Y3IrAg2 in P-3m1, (10-10) surface, 8.6 Å film by GGA-PBEsol => DOS within ~0.2 eV of EF 0.712 states/eV per atom
SnIn5 in R32 by HSE (remark: doubtful) => DOS within ~0.4 eV of EF 0.484 states/eV per atom
ZnAgHf in P-62m by HSE => DOS within ~0.4 eV of EF 0.471 states/eV per atom
GaCo8(001) slab in I4/mmm, 7.0 Å thick by HSE => calculated bandgap 0.0 eV
AlPtCoTi in I-4m2, substitutional Hf on the Ti site, 1/8 substitution by GGA-PBEsol (remark: doubtful: the average over energy may be far from the value at the Fermi level itself, and can even change the other way) => DOS within ~0.4 eV of EF 0.618 states/eV per atom
Y2Pd2Si in C2/m by LAK => DOS within ~0.4 eV of EF 0.570 states/eV per atom
KRbCl2F12 in R-3 by mBEEF (remark: doubtful) => me* 3.74 m_e
CdZnTe2 in P3m1, Hg substituting for Zn, 1 in 9 by r²SCAN => length of lattice vector a 4.481 Å, lattice constant c 7.412 Å, mean distance between the dopant and its 4 nearest neighbours 2.852 Å, atomic volume change ΔΩ/Ω0 1.187 %
BiInSe2 in R3m by HSE => atomic volume 30 Å^3/atom
NbRbCl6 in R-3m by revPBE0+SOC (remark: doubtful: it relaxed to a cell whose proportions differ from the given one's by over 8%) => C44 1.96 GPa
CaZn11 in I41/amd, neutral Zn vacancy (site 3 of 3), 24-atom cell by OFR2 => DOS within ~0.4 eV of EF 0.243 states/eV per atom
Al3Ga4As7 in Imm2 by MS1 => calculated maximum gap around the Fermi energy 1.420 eV, calculated energy gap between occupied and unoccupied states 1.420 eV